{"formula": "Rh", "sg": "No. 225", "case": "Te replacing Rh at the coherent twin interface with (111) twin plane", "xc": "r²SCAN", "Bader charge on Te at the site closest to the fault plane [e]": 0.44, "d_min(Te–X) at the site nearest the fault plane, X = any neighboring atom [angstrom]": 2.725, "Bader charge on Te in the bulk-like region far from the fault [e]": 0.44, "Te nearest-neighbour distance far from the fault plane [angstrom]": 2.722, "relaxation volume at a bulk-like site far from the fault plane [Å^3]": 6.1}
{"formula": "gaseous diisopropyltellurium (Te(iPr)2)", "case": "Te atom (bonded to 2 C), isolated molecule", "xc": "r2SCAN on r2SCAN+rVV10 geometries", "Te Bader charge (ground state) [e]": 0.30, "Bader atomic charge q(Te) in the core-hole final state, hole charge counted [e]": 0.40}